cubic InAl₃P₄ [P-43m], Y_{In} defect, ordered compound, μ_i set to the pure elements by r²SCAN with HSE06 band edges (remark: not checked against measurements) => energy of defect formation with the Fermi level at the gap centre -0.88 eV, equilibrium charge state for a mid-gap Fermi level 0.00 e
amorphous In-Zn oxide (In:Zn = 1:5), O atom (bonded to 1 In and 3 Zn; 3.60 Å from the defect) at interstitial H (charge +1; as a hydroxyl; nearest metals Zn at 2.2 Å, Zn at 2.4 Å, Zn at 2.4 Å, Zn at 2.7 Å and In at 2.7 Å) by r2SCAN (remark: not checked against measurements; a learned potential made the glass; includes a lasting rearrangement of the glass; without the cell's charged background, about 0.2 eV higher per unit of positive charge; with the core hole its sign may differ) => initial-state O 1s core-level binding energy shift relative to the O average in the defect-free film 0.30 eV, initial-state O 1s core-level shift (CLS) from the same atom's binding energy in the pristine structure 0.23 eV
Ag at the Σ7 (321)[-111] symmetric tilt grain boundary in fcc Ir, substituting for Ir, 3.62 solute atoms per nm² by LAK + Landauer transport (remark: the same calculation in r2SCAN missed its lab check on pure metals' clean boundaries; the solute changed the boundary's structure; the functionals differ widely on the added resistance; may not be converged) => added area-specific resistance vs. the undoped boundary -0.119 fΩ m², specific resistance (resistance × area) 0.698 fΩ m², average electron reflection coefficient 57.9 %, Landauer conductance per unit area 0.8302 ×10¹⁵ S/m²
polar orthorhombic (Pca21) Hf₀.₅Zr₀.₅O₂ with Mg on 3.12% of the cation sites and compensating vacancies on 1.56% of the O sites, (001) epitaxial film, biaxial strain of +3%, alloy modelled by one Zr₁₆Hf₁₅MgO₆₃ SQS, spatially uniform switching by oxygen transit through the metal planes, via Pbcm by r²SCAN+rVV10 (remark: not checked against measurements) => ferroelectric switching energy barrier 156.0 meV per formula unit, energy offset of the reversed-polarization state from the starting state, without dopant migration 0.8 meV per formula unit, spontaneous polarization P_s (half the switched charge along c) 72.1 μC cm⁻²